Simulation summary

Crystal & Symmetry & Case & Theory & Surface formation energy [J/m²] \\
\hline
hexagonal Pt2SnBi & P-6m2, hexagonal & (11-20) face & r2SCAN & 0.86 \\